* monoclinic GaAl3N2SbAs (Cm, monoclinic): AM05 (remark: doubtful: it includes the strain energy of another functional's geometry) enthalpy of mixing ΔH_mix from the Cmm2 end members GaAl3N2Sb2 and GaAl3N2As2 21.84 meV atom⁻¹